Calculated properties

Calculations on Ba3BiSnO4 (space group Aem2) with DFT (r2SCAN) yield a ΔE_f of -2.22 eV per atom.
Calculations on CoMnFeCrN4 (space group I-4) with DFT (r2SCAN) yield a magnetic moment of 0.25 μB per atom.
Calculations on the NaBaTaReO6 (112) surface (space group P4/nmm) with DFT (r2SCAN) yield a workfunction of 2.99 eV.
With r²SCAN+rVV10, we obtain for LaBiPdS5 (space group P21) a cell volume per atom of 21.7 Å³/atom.
With DFT (r2SCAN), we obtain for ZrRu2O5 (space group Cmcm) a cell volume per atom of 12.4 Å³/atom.
Calculations on the LiLa2YHfTiO9 (1-13) surface (space group P-1) with DFT (r2SCAN) yield a surface energy per unit area of 1.17 J/m^2.
Calculations on In2RuO5 (space group Cc) with DFT (r2SCAN) yield a calculated density of 7.01 g/cm^3, an energy above the convex hull of competing phases of 80 meV/atom and an atomisation energy per atom of 4.69 eV per atom.
With r²SCAN+rVV10, we obtain for GaSb3O6 (space group P-1) a calculated density of 5.32 g/cm^3, an energy above the convex hull of competing phases of 111 meV/atom and an atomisation energy per atom of 4.36 eV per atom.